With DFT (r2SCAN), we obtain for BaAuGa2Sn (Imm2) a width of hyperbolic range of 0.00 eV and a mean interband ε2 from 800 to 2500 nm of 38.

With DFT (r2SCAN), we obtain for Rh2 Si2 Yb1 (I4/mmm) a width of hyperbolic range of 0.00 eV and a mean interband ε2 from 800 to 2500 nm of 38.

Calculations on Al4 Au7 Y3 (C2/m) with DFT (r2SCAN) yield a width of hyperbolic range of 0.00 eV and a mean interband ε2 from 800 to 2500 nm of 45.

Calculations on La1 Pt1 Si1 (P6̄m2) with DFT (r2SCAN) yield a width of hyperbolic range of 0.12 eV and a mean interband ε2 from 800 to 2500 nm of 32.

With DFT (r2SCAN), we obtain for Ag5 Mg4 (Immm) a width of hyperbolic range of 0.00 eV and a mean interband ε2 from 800 to 2500 nm of 26.

With DFT (r2SCAN), we obtain for Co2 Mo1 Nb2 Ta1 (Fmm2) a width of hyperbolic range of 0.00 eV and a mean interband ε2 from 800 to 2500 nm of 59.

Calculations on MgRh4Zn2In (P4/mmm) with DFT (r2SCAN) yield a width of hyperbolic range of 0.00 eV and a mean interband ε2 from 800 to 2500 nm of 16.

With DFT (r2SCAN), we obtain for In1 Pd1 Pt1 Y1 (P6̄m2) a width of hyperbolic range of 0.00 eV and a mean interband ε2 from 800 to 2500 nm of 34.